SrCa3Zr16C12N8 in R-3m, No. 166 | r2SCAN | shear modulus: 151 GPa | E: 362 GPa
D019 Fe3Ge in P63/mmc, No. 194, H interstitial defect (H(i)) | r2SCAN | interstitial hydrogen binding energy: -0.14 eV | ΔV_rel(H_i): 1.7 Å3 | change in total magnetization of the cell upon insertion of one H atom: -0.23 Bohr magnetons | net magnetic moment reduction caused by one added H atom: 0.23 Bohr magnetons